DFT results

crystal & space group & case & theory & result \\
\hline
TaWN2 & P3m1 & - & PBEsol & near-Fermi-level density of states (DOS, window half-width ≈ 0.2 eV) 0.761 states/eV per atom; average band velocity magnitude at E$_{F}$ 2.746 10⁵ m/s \\
MnCrAs$_{2}$ & - & thin (010)-oriented layer, about 12 Å thick (on the ordered crystal's own axes) & PBEsol & near-Fermi-level density of states (DOS, window half-width ≈ 0.2 eV) 0.702 states/eV per atom; spin polarization P close to the Fermi level -0.36 %; maximum site-projected spin moment 2.549 μ_B \\